First-principles data

The reaction Hf(NO3)4 → Hf(NO3)3* + NO3* at a full inhibitor layer of aniline (bound by aniline + OH* → C6H6N* + H2O; 4.2 per nm²) on amorphous HfO₂ surface with an OH density of 6.7 nm⁻² (1.19 nm² supercell, gas pressure 10 Pa) was studied in transition-state theory on r²SCAN+rVV10 (remark: not checked against measurements; a higher saddle may lie on the way; from a constrained structure, not a true saddle; one patch of a glass that a learned potential made; with estimated vibrations), where its log10 of the first-order pre-exponential factor for reaction of the adsorbed species in s⁻¹ at 250 °C equals 10.8 and its log10 of the first-order rate constant for reaction of the adsorbed species, in s⁻¹, at 250 °C equals -12.0.